Computed values

With rSCAN, we obtain for elpasolite YNaCs$_{2}$Br$_{6}$ (Fm-3m) (under biaxial strain of -0.8% in the (001) plane) an average electron effective mass of 1.28 mₑ.
Calculations on monoclinic ZnMgPb$_{2}$Se$_{4}$ (Pm) with hybrid DFT (HSE06) yield an average electron effective mass of 0.53 mₑ.
With mTASK, we obtain for tetragonal In$_{2}$CaSe$_{4}$ (P-42m) an average electron effective mass of 0.31 mₑ.
With DFT (LDA), we obtain for Ge6SSe4Te (P3m1) (remark: doubtful: the gap is so narrow that the bands may be inverted) an average electron effective mass of 0.29 mₑ.
Calculations on triclinic C$_{5}$H$_{13}$N$_{3}$O$_{3}$ (P-1) (under biaxial strain of -1% in the (001) plane) with r2SCAN+rVV10 (remark: doubtful) yield an average electron effective mass of 6.51 mₑ.
With N12-SX, we obtain for Tl3AgH4 (Imm2) (on the lattice of Cs3AgH4) an average electron effective mass of 0.52 mₑ.
With mBJ, we obtain for monoclinic ordered Ga$_{0.875}$Al$_{0.125}$N (Cm) (pressurized to 2 GPa) an average electron effective mass of 0.26 mₑ.
With SG4, we obtain for orthorhombic Bi$_{3}$Ca$_{8}$PO$_{2}$ (Amm2) an average electron effective mass of 0.22 mₑ.